First-principles data

amorphous germanium-antimony-selenium (5 at.% Ge, 7 at.% Sb and 88 at.% Se) by r²SCAN with HSE06's shift (remark: a learned potential made the glass; this method failed a lab check: Tauc gap, between like materials) → theoretical optical band gap (Tauc) 1.313 eV